Simulation summary

| formula | symmetry | case | functional | remark | result |
|---|---|---|---|---|---|
| hexagonal La2O3 | P-3m1 | O self-interstitial (O_i), overall spin moment 1 μB when the defect charge is +1, 0 μB when it is 0 | DD-r²SCAN | one charge is never the lowest (negative U); such values missed their lab check | effective phonon energy (charge +1, along the +1/0 configuration coordinate) 22 meV; relaxation energy (charge 0, from the geometry of charge +1) 1.36 eV; Huang Rhys factor (charge 0, from the geometry of charge +1) 44; effective phonon energy (charge 0, along the +1/0 configuration coordinate) 27 meV; emission width at 0 K (electron capture at charge +1) 0.50 eV |
| rhombohedral LaAlO3 | R-3c | Ca on La's site, net spin 1 μB at charge 0 and 0 μB at charge -1 | DD-r²SCAN | such values missed their lab check | effective phonon energy (charge 0, along the 0/-1 configuration coordinate) 25 meV; relaxation energy (charge -1, from the geometry of charge 0) 1.23 eV; Huang Rhys factor (charge -1, from the geometry of charge 0) 34; effective phonon energy (charge -1, along the 0/-1 configuration coordinate) 30 meV; emission width at 0 K (electron capture at charge 0) 0.55 eV |
| beta-Ga2O3 | C2/m | Hf on Ga's site next to a vacancy of Ga, on the Ga site with 4 O neighbours at a mean 1.84 Å and the Ga site with 4 O neighbours at a mean 1.84 Å, net spin 1 μB at charge -1 and 0 μB at charge -2, in a metastable form at charge -1 | DFT-r2SCAN | it has rearranged away from the named sites; one charge is never the lowest (negative U); such values missed their lab check | effective phonon energy (charge -1, along the -1/-2 configuration coordinate) 28 meV; relaxation energy (charge -2, from the geometry of charge -1) 1.11 eV; Huang Rhys factor (charge -2, from the geometry of charge -1) 26; effective phonon energy (charge -2, along the -1/-2 configuration coordinate) 36 meV; emission width at 0 K (electron capture at charge -1) 0.56 eV |
| baddeleyite (O2Zr) | - | Fe at the Zr position (FeZr), overall spin moment 6 μB when the defect charge is +2, 5 μB when it is +1 | DFT-r2SCAN | the spin is unsure; one charge would lose its carrier to a band; such values missed their lab check | effective phonon energy (charge +2, along the +2/+1 configuration coordinate) 30 meV; relaxation energy (charge +1, from the geometry of charge +2) 0.78 eV; Huang Rhys factor (charge +1, from the geometry of charge +2) 17; effective phonon energy (charge +1, along the +2/+1 configuration coordinate) 37 meV; emission width at 0 K (electron capture at charge +2) 0.43 eV |
| ZB AsGa | - | F at the As position (FAs), overall spin moment 1 μB when the defect charge is +1, 0 μB when it is 0 | DFT-HSE06 | one charge is never the lowest (negative U); it has rearranged away from the named sites; one vibration describes it poorly; such values missed their lab check | effective phonon energy (charge +1, along the +1/0 configuration coordinate) 9 meV; Huang Rhys factor (charge 0, from the geometry of charge +1) 57; effective phonon energy (charge 0, along the +1/0 configuration coordinate) 15 meV; emission width at 0 K (electron capture at charge +1) 0.13 eV |
| c-Si | - | As-N pair (As_Si–N_i), overall spin moment 1 μB when the defect charge is +1, 0 μB when it is 0 | DFT-HSE06 | one charge is never the lowest (negative U); such values missed their lab check | effective phonon energy (charge +1, along the +1/0 configuration coordinate) 17 meV; relaxation energy (charge 0, from the geometry of charge +1) 0.46 eV; Huang Rhys factor (charge 0, from the geometry of charge +1) 15; effective phonon energy (charge 0, along the +1/0 configuration coordinate) 30 meV; emission width at 0 K (electron capture at charge +1) 0.23 eV |
| θ-Al2O3 | - | Mg at the Al position (MgAl), Al site with 6 O ligands, mean bond length 1.93 Å, net spin moment 1 μB when the charge is 0 and 0 μB when it is -1 | DFT-HSE06 | such values missed their lab check | effective phonon energy (charge 0, along the 0/-1 configuration coordinate) 49 meV; relaxation energy (charge -1, from the geometry of charge 0) 1.36 eV; Huang Rhys factor (charge -1, from the geometry of charge 0) 20; effective phonon energy (charge -1, along the 0/-1 configuration coordinate) 61 meV; emission width at 0 K (electron capture at charge 0) 0.76 eV |
| bixbyite In2O3 | Ia-3 | Br on O's site, net spin 1 μB at charge +2 and 0 μB at charge +1 | DFT-r2SCAN | one charge would lose its carrier to a band; such values missed their lab check | effective phonon energy (charge +2, along the +2/+1 configuration coordinate) 16 meV; relaxation energy (charge +1, from the geometry of charge +2) 0.95 eV; Huang Rhys factor (charge +1, from the geometry of charge +2) 36; effective phonon energy (charge +1, along the +2/+1 configuration coordinate) 22 meV; emission width at 0 K (electron capture at charge +2) 0.44 eV |
| GaInO4Zn | P2/m | vacancy-H pair (Vac_In–H_i), cation-ordered model, 6-fold O-coordinated In site, mean neighbour distance 2.19 Å, spin moment 2 μB at charge +2 and 1 μB at charge +1 | DD-r²SCAN | the same atoms are lower as another defect; one vibration describes it poorly; such values missed their lab check | effective phonon energy (charge +2, along the +2/+1 configuration coordinate) 15 meV; Huang Rhys factor (charge +1, from the geometry of charge +2) 76; effective phonon energy (charge +1, along the +2/+1 configuration coordinate) 26 meV; emission width at 0 K (electron capture at charge +2) 0.35 eV |
| wurtzite ZnO | P63mc | interstitial O, net spin 1 μB at charge +1 and 0 μB at charge 0 | DFT-HSE06 | such values missed their lab check | effective phonon energy (charge +1, along the +1/0 configuration coordinate) 29 meV; relaxation energy (charge 0, from the geometry of charge +1) 1.31 eV; Huang Rhys factor (charge 0, from the geometry of charge +1) 36; effective phonon energy (charge 0, along the +1/0 configuration coordinate) 34 meV |
| wurtzite AlN | P63mc | Mg on Al's site next to a vacancy of Al, net spin 2 μB at charge +2 and 1 μB at charge +1, in a metastable form at charge +1 | DFT-HSE06 | the same atoms are lower as another defect; one charge is never the lowest (negative U); such values missed their lab check | effective phonon energy (charge +2, along the +2/+1 configuration coordinate) 60 meV; relaxation energy (charge +1, from the geometry of charge +2) 0.76 eV; Huang Rhys factor (charge +1, from the geometry of charge +2) 11; effective phonon energy (charge +1, along the +2/+1 configuration coordinate) 62 meV; emission width at 0 K (electron capture at charge +2) 0.54 eV |
| ordered Hf0.5Zr0.5O2 | Pc | Sc-H pair (Sc_Hf–H_i), total spin moment of 1 μB in the +1 charge state and 0 μB in the 0 charge state, with a metastable structure in the +1 charge state | DD-r²SCAN | such values missed their lab check | effective phonon energy (charge +1, along the +1/0 configuration coordinate) 33 meV; relaxation energy (charge 0, from the geometry of charge +1) 1.35 eV; Huang Rhys factor (charge 0, from the geometry of charge +1) 33; effective phonon energy (charge 0, along the +1/0 configuration coordinate) 36 meV; emission width at 0 K (electron capture at charge +1) 0.57 eV |
| wurtzite GaN | P63mc | Fe-N pair (Fe_Ga–N_i), overall spin moment 4 μB when the defect charge is +2, 3 μB when it is +1 | DFT-r2SCAN | the spin is unsure; may be a broken-symmetry spin state; one charge would lose its carrier to a band; such values missed their lab check | effective phonon energy (charge +2, along the +2/+1 configuration coordinate) 27 meV; relaxation energy (charge +1, from the geometry of charge +2) 0.82 eV; Huang Rhys factor (charge +1, from the geometry of charge +2) 19; effective phonon energy (charge +1, along the +2/+1 configuration coordinate) 39 meV; emission width at 0 K (electron capture at charge +2) 0.47 eV |
| diamond-cubic Ge | Fd-3m | As on Ge's site next to Bi on Ge's site, net spin 1 μB at charge +1 and 0 μB at charge 0 | DD-r²SCAN | one charge is never the lowest (negative U); it has rearranged away from the named sites; one vibration describes it poorly; such values missed their lab check | effective phonon energy (charge +1, along the +1/0 configuration coordinate) 10 meV; effective phonon energy (charge 0, along the +1/0 configuration coordinate) 12 meV |
| cubic CdTe | - | vacant Cd site (VCd), overall spin moment 1 μB when the defect charge is -1, 0 μB when it is -2 | HISS | one charge is never the lowest (negative U); such values missed their lab check | effective phonon energy (charge -1, along the -1/-2 configuration coordinate) 7 meV; relaxation energy (charge -2, from the geometry of charge -1) 0.42 eV; Huang Rhys factor (charge -2, from the geometry of charge -1) 53; effective phonon energy (charge -2, along the -1/-2 configuration coordinate) 7 meV; emission width at 0 K (electron capture at charge -1) 0.15 eV |
| quartz (O2Si) | P3221 | P-H pair (P_Si–H_i), total spin moment of 1 μB in the +1 charge state and 0 μB in the 0 charge state, with a metastable structure in the +1 charge state | DFT-r2SCAN | one charge is never the lowest (negative U); one vibration describes it poorly; such values missed their lab check | effective phonon energy (charge +1, along the +1/0 configuration coordinate) 37 meV; Huang Rhys factor (charge 0, from the geometry of charge +1) 43; effective phonon energy (charge 0, along the +1/0 configuration coordinate) 87 meV; emission width at 0 K (electron capture at charge +1) 0.55 eV |